DFT results

r²SCAN gives Al$_{11}$O$_{15}$N (space group P1, triclinic) a longitudinal piezoelectric e constant maximised over direction of 0.24 C m⁻², a maximum d$_{33}$ over all directions of 1.2 pC/N, a maximum shear piezoelectric coefficient d of 2.1 pC/N, a magnitude of the hydrostatic piezoelectric coefficient d$_{h}$ of 0.3 pC/N, an effective g$_{33}$ along the optimum direction of 14.7 mV m/N and a highest thickness coupling coefficient k_t² of 0.2 %.
r²SCAN predicts that Na$_{2}$PtSe$_{2}$ (space group Cmc2$_{1}$, orthorhombic) has a longitudinal piezoelectric e constant maximised over direction of 0.14 C m⁻², a maximum d$_{33}$ over all directions of 3.1 pC/N, a maximum shear piezoelectric coefficient d of 3.1 pC/N, a magnitude of the hydrostatic piezoelectric coefficient d$_{h}$ of 3.0 pC/N, an effective g$_{33}$ along the optimum direction of 29.5 mV m/N and a highest thickness coupling coefficient k_t² of 0.4 %.
r2SCAN and HSE06 predicts that GdY$_{15}$O$_{24}$ (space group C2, monoclinic) has a longitudinal piezoelectric e constant maximised over direction of 0.02 C m⁻², a maximum d$_{33}$ over all directions of 0.1 pC/N, a maximum shear piezoelectric coefficient d of 0.1 pC/N, a magnitude of the hydrostatic piezoelectric coefficient d$_{h}$ of 0.1 pC/N, an effective g$_{33}$ along the optimum direction of 0.8 mV m/N and a highest thickness coupling coefficient k_t² of 0.0 %.
r2SCAN+U and HSE06 predicts that In$_{2}$V$_{2}$O$_{7}$ (space group Cm, monoclinic) has a longitudinal piezoelectric e constant maximised over direction of 1.53 C m⁻², a maximum d$_{33}$ over all directions of 8.1 pC/N, a maximum shear piezoelectric coefficient d of 8.6 pC/N, a magnitude of the hydrostatic piezoelectric coefficient d$_{h}$ of 4.5 pC/N, an effective g$_{33}$ along the optimum direction of 24.2 mV m/N and a highest thickness coupling coefficient k_t² of 2.8 %.
r2SCAN+rVV10 and r2SCAN predicts that YAuSe2 (space group Pmn21) has a longitudinal piezoelectric e constant maximised over direction of 0.90 C m⁻², a maximum d$_{33}$ over all directions of 16.0 pC/N, a maximum shear piezoelectric coefficient d of 35.5 pC/N, a magnitude of the hydrostatic piezoelectric coefficient d$_{h}$ of 6.1 pC/N, an effective g$_{33}$ along the optimum direction of 70.4 mV m/N and a highest thickness coupling coefficient k_t² of 5.1 %.
r2SCAN+rVV10 and r2SCAN gives Sm$_{3}$Au$_{3}$Sb$_{4}$ (space group I$\bar{4}$3d, cubic) a longitudinal piezoelectric e constant maximised over direction of 0.80 C m⁻², a maximum d$_{33}$ over all directions of 8.3 pC/N, a maximum shear piezoelectric coefficient d of 14.5 pC/N, a magnitude of the hydrostatic piezoelectric coefficient d$_{h}$ of 0.0 pC/N, an effective g$_{33}$ along the optimum direction of 31.3 mV m/N and a highest thickness coupling coefficient k_t² of 1.6 %.
r²SCAN gives CsH2AsO4 (space group Fdd2) a longitudinal piezoelectric e constant maximised over direction of 0.04 C m⁻², a maximum d$_{33}$ over all directions of 2.7 pC/N, a magnitude of the hydrostatic piezoelectric coefficient d$_{h}$ of 1.7 pC/N, an effective g$_{33}$ along the optimum direction of 49.9 mV m/N, a highest thickness coupling coefficient k_t² of 0.1 % and a largest squared electromechanical coupling factor for thickness-shear vibration of 0.7 %.
PBEsol+U gives NiCoTeO6 (space group P42nm) a longitudinal piezoelectric e constant maximised over direction of 0.09 C m⁻², a maximum d$_{33}$ over all directions of 0.5 pC/N, a maximum shear piezoelectric coefficient d of 1.4 pC/N, a magnitude of the hydrostatic piezoelectric coefficient d$_{h}$ of 0.2 pC/N, an effective g$_{33}$ along the optimum direction of 2.6 mV m/N and a highest thickness coupling coefficient k_t² of 0.0 %.